Simulation summary

1. LiAg₂PS₄ (space group No. 121), point defect Hᵢ, in the growth limit that most favours this defect: r2SCAN with HSE06 band edges formation energy with Fermi level at valence band top (charge +1) 0.39 eV, formation energy with Fermi level at valence band top (charge -1) 3.12 eV
2. Ba2NH (space group R-3m): r2SCAN with HSE06 band edges p type limit above valence band 1.15 eV, n type limit below conduction band 0.01 eV
3. Ba3P6O6N8 (space group P-3), N vacancy, site 6g at 0.02 0.33 0.4: r2SCAN with HSE06 band edges (remark: further charges may be stable) transition level above valence band (+1/0) 2.90 eV, transition level below conduction band (+1/0) 3.13 eV, transition level above valence band (0/-1) 3.07 eV, transition level below conduction band (0/-1) 2.96 eV, transition level above valence band (-1/-2) 4.42 eV, transition level below conduction band (-1/-2) 1.60 eV
4. ScAsS₃ (space group No. 62), point defect Hᵢ, in the growth limit that most favours this defect: r2SCAN+rVV10 with HSE06 band edges formation energy with Fermi level in mid gap 0.54 eV
5. apatite-type Ba₅V₃O₁₂F, (10-11) slab, terminated by half a plane of O, with Ba, half a plane of O and O beneath: r2SCAN meta-GGA surface energy 0.58 J/m2
6. hexagonal Al₄SiC₄, point defect Ti_Al, on the 2b lattice site, (x, y, z) = (1/3, 2/3, 0.08): r2SCAN with HSE06 band edges (remark: further charges may be stable) transition level above valence band (+1/0) 1.91 eV, transition level below conduction band (+1/0) 0.02 eV
7. Cu2MgSiS4 (space group Pmn21), (110) surface, ending in MgS over CuS: r2SCAN meta-GGA surface energy 0.39 J/m2
8. AlTaO₄ (space group No. 109), point defect Ti_Ta, in the growth limit that most favours this defect: r2SCAN with HSE06 band edges (remark: further charges may be stable) formation energy with Fermi level in mid gap 0.16 eV
9. Sm(SeO₃)Cl (space group No. 62), point defect S_Cl: DD-RSH-CAM (remark: further charges may be stable; 4f levels left out) transition level above valence band (0/-1) 3.91 eV, transition level below conduction band (0/-1) 4.02 eV
10. MgPdO3 (space group R3c), (10-14) surface, ending in half a plane of O over O and Pd, from the bulk band edges: r2SCAN meta-GGA electron affinity 5.98 eV
11. MnGa₄ (space group No. 229), dilute Cr solute: r2SCAN meta-GGA (remark: it replaces Mn) heat of solution at saturation 0.02 eV, change of volume 2.0 Å³ per solute atom, solute moment 1.4 μB
12. double perovskite Sr₂ScTaO₆ (space group No. 14), point defect Li_Sr: r2SCAN with HSE06 band edges zero phonon line (electron capture at charge 0) 4.27 eV, relaxation energy (electron capture at charge 0) 1.21 eV, mean phonon energy (electron capture at charge 0) 54 meV, lower bound on the Huang Rhys factor (electron capture at charge 0) 22.6, classical barrier to nonradiative capture (electron capture at charge 0) 1.93 eV, emission peak if radiative (electron capture at charge 0) 3.06 eV
13. zinc-blende InP (space group F-43m), O on P's site next to P on In's site: r2SCAN meta-GGA metastable transition level above valence band (+3/+2) 0.45 eV
14. Ti₃VN₄ (space group No. 65), (201) slab, Ti₃VN₄-terminated, with Ti₃VN₄ beneath: r2SCAN meta-GGA work function 2.89 eV
15. Y₃CuO₆ (space group No. 2), (110) slab, O-terminated, with O and Y beneath: r2SCAN meta-GGA surface energy 1.21 J/m2
16. Ni3Ge4 (space group C2/m), (100) surface, ending in Ge over Ni: r2SCAN meta-GGA mean surface energy 1.30 J/m², mean tensile surface stress averaged over directions 0.0 N/m
17. CaPd5 (space group P6/mmm), (0001) surface, ending in 3 Pd over CaPd2: r2SCAN meta-GGA work function 5.04 eV
18. SrSnO₃ (space group No. 74), point defect Vac_Sn: HSE06 hybrid DFT (remark: further charges may be stable; The perfect crystal gains by a distortion that a defect or a carrier set off in another calculation, so it is probably unstable at 0 K, and these numbers are for the undistorted form) transition level above valence band (0/-4) 1.76 eV, transition level below conduction band (0/-4) 1.71 eV
19. SrCa2YS4 (space group P2/m), (001) surface, ending in half a plane of SrCa over 2 S: r2SCAN meta-GGA tensile surface stress averaged over directions 0.2 N/m
20. monoclinic HfO₂, (Nb_Hf + Vac_O) complex: r2SCAN meta-GGA transition level above valence band (+3/+2) 2.29 eV, transition level above valence band (+2/+1) 2.77 eV, transition level above valence band (+1/0) 3.20 eV, transition level above valence band (0/-1) 3.86 eV, transition level above valence band (-1/-2) 4.50 eV, transition level above valence band (-2/-3) 4.65 eV
21. Sc2TeSe2 (space group Immm), Zr on Sc's site: r2SCAN+rVV10 with HSE06 band edges transition level above valence band (+1/0) 1.09 eV, transition level below conduction band (+1/0) 0.25 eV
22. α-ZnP₂ (space group No. 96), point defect O_P, Wyckoff site 8b, x = 0.01, y = 0.02, z = 0.37: DD-RSH-CAM transition level above valence band (+1/0) 1.25 eV, transition level below conduction band (+1/0) 0.91 eV, transition level above valence band (0/-1) 1.29 eV, transition level below conduction band (0/-1) 0.86 eV
23. Na₄CdU₃N₈ (space group No. 166): r2SCAN with HSE06 band edges (remark: only lower bounds; Its two limits cross in one growth, so at every Fermi level some native defect's formation energy is below zero, and by these energies the crystal would disorder or decompose in that growth) p type limit above valence band 1.32 eV, n type limit below conduction band 1.74 eV
24. ScNbO₄ (space group No. 30), point defect Oᵢ: HSE06 hybrid DFT transition level above valence band (+3/+2) 0.27 eV, transition level below conduction band (+3/+2) 4.65 eV, transition level above valence band (+2/0) 1.26 eV, transition level below conduction band (+2/0) 3.65 eV, transition level above valence band (0/-2) 2.61 eV, transition level below conduction band (0/-2) 2.31 eV
25. stannite-type Cu₂ZnSiS₄, point defect Cu_Zn: r2SCAN with HSE06 band edges unpaired electrons (charge 0) 1, unpaired electrons (charge -1) 0.00
26. SrCa₁₉ (space group No. 123), (100) slab, terminated by 10 Ca, with SrCa₉ beneath and, on the other side, SrCa₉-terminated, with 10 Ca beneath: r2SCAN meta-GGA mean surface energy 0.48 J/m², mean tensile surface stress averaged over directions 0.3 N/m
27. Ba₄SrCa₄ (space group No. 139), (100) slab, terminated by 2 Ca, with Ba beneath and, on the other side, Ba₂Sr-terminated, with 2 Ca beneath: r2SCAN meta-GGA mean surface energy 0.43 J/m², mean tensile surface stress averaged over directions 0.2 N/m
28. Sr₂ScO₃F (space group No. 129), (001) slab, F-terminated, with Sr beneath: r2SCAN meta-GGA outer atoms move out from slab middle (F) -0.07 Å
29. CaGa₂Se₄ (space group No. 97), point defect La_Ca, in the growth limit that most favours this defect: r2SCAN+rVV10 with HSE06 band edges (remark: further charges may be stable) formation energy with Fermi level in mid gap -0.03 eV
30. beta-Ga2O3 (space group C2/m), N on O's site next to N on O's site: PBE0 binding energy (positive if they attract) (N_O(+1) + N_O(+2) → N_O–N_O(+3)) 2.80 eV, binding energy (positive if they attract) (N_O(+1) + N_O(+1) → N_O–N_O(+2)) 2.47 eV, binding energy (positive if they attract) (N_O(0) + N_O(0) → N_O–N_O(0)) 1.92 eV, binding energy (positive if they attract) (N_O(-1) + N_O(-1) → N_O–N_O(-2)) -0.45 eV
31. baddeleyite (ZrO₂), (Hᵢ + Hᵢ) complex: PBE0 binding energy (positive if they attract) (H_i(+1) + H_i(+1) → H_i–H_i(+2)) -0.12 eV, binding energy (positive if they attract) (H_i(-1) + H_i(+1) → H_i–H_i(0)) 0.88 eV, binding energy (positive if they attract) (H_i(-1) + H_i(-1) → H_i–H_i(-2)) -0.07 eV
32. Cs₂Ac₂ZrSe₆ (space group No. 12), point defect Vac_Zr: r2SCAN+rVV10 with HSE06 band edges (remark: further charges may be stable) unpaired electrons (charge +2) 0.00, unpaired electrons (charge 0) 0.00, unpaired electrons (charge -3) 1, unpaired electrons (charge -4) 0.00